* Ti2TaW6 (No. 12): DFT-HSE06 average volume per atom 16 Å³/atom
* TaHfW2 (No. 225), with the lattice vectors of TaNbW2: SCAN D(E) averaged from about 0.2 eV below to about 0.2 eV above EF 1.047 states/eV per atom, mean magnitude of the group velocity on the Fermi surface 6.061 10⁵ m/s
* TaHf7 (No. 139): DFT-r2SCAN (remark: doubtful: the cells may differ in a second way, such as a distortion that only some of them made, so their differences needn't come from the stated change) D(E) averaged from about 0.2 eV below to about 0.2 eV above EF 1.506 states/eV per atom
* ScS2 (No. 12): DFT-HSE06 theoretical density 3.089 g/cc, avg. NN distance rNN 2.390 Å, cell parameter a 8.534 Å, lattice parameter b 3.978 Å, lattice constant c 6.937 Å, conventional-cell β 95.26 °
* CaLa2RhO6 (No. 148): DFT-r2SCAN (remark: without LO-TO splitting) highest phonon wavenumber at q = 0 (without LO–TO splitting) 665 cm⁻¹
* FeCu4S5 (I-4): PBEsol+DMFT maximum long-time d-shell magnetic moment in the paramagnetic phase 2.136 Bohr magnetons, max. instantaneous d moment 2.644 Bohr magnetons
* mu-Nb6Co7 (R-3m), +2% uniaxial strain along [0001], other dimensions held: DFT-PBEsol avg. NN distance rNN 2.515 Å, shortest bond length from Nb to its first coordination sphere 2.621 Å, first-shell Nb bond distance (max.) 3.105 Å
* Fe5GaAl4 (No. 123): SevenNet-l3i5 (machine-learned potential) formation energy per atom -0.3 eV per atom